Computed values

crystal & symmetry & system & theory & density of states within about 0.4 eV of the Fermi energy [states/eV per atom] & near-E$_{F}$ spin polarization [%] & total spin magnetic moment of the cell [μB] & largest local spin magnetic moment μ$_{spin}$ [μB] \\
\hline
Fe$_{3}$Pt$_{2}$Ni$_{5}$ & P4/mmm, tetragonal & Al atom occupying a Ni lattice site (site 2 of 3), 10% Al doping & DFT (PBEsol) & 1.041 & -38.66 & 21.75 & 2.737 \\